Simulation summary

bilayer of MoSiGeN4 (N-Si-N-Mo-N-Ge-N from the bottom) on MoSiGeN4 (N-Ge-N-Mo-N-Si-N from the bottom) midway between AbBcBbA BcCaCcB and AbBcBbA CaAbAaC stacking, anion positions in capital letters, lowest atomic plane first by HSE06-D3(BJ) on r2SCAN+rVV10 geometries (remark: not checked against measurements; sensitive to the layer spacing, which this method didn't relax) -> energy relative to AbBcBbA BcCaCcB stacking 19.02 meV per unit cell
bilayer of WSiGeN4 (N-Si-N-W-N-Ge-N from the bottom) on WSiGeN4 (N-Ge-N-W-N-Si-N from the bottom) in AbBcBbA AbBcBbA stacking, anion positions in capital letters, lowest atomic plane first by r2SCAN+rVV10 (remark: not checked against measurements) -> energy relative to AbBcBbA BcCaCcB stacking 71.12 meV per unit cell, interlayer spacing between the facing atomic planes 3.533 Å
bilayer of MoSiGeN4 (N-Ge-N-Mo-N-Si-N from the bottom) on MoSi2N4 in AbBcBbA CaAbAaC stacking, stacking listed bottom to top, anions in uppercase, layers strained to a common in-plane lattice constant by HSE06-D3(BJ) on r2SCAN+rVV10 geometries (remark: not checked against measurements; sensitive to the layer spacing, which this method didn't relax) -> energy relative to AbBcBbA BcCaCcB stacking 8.44 meV per unit cell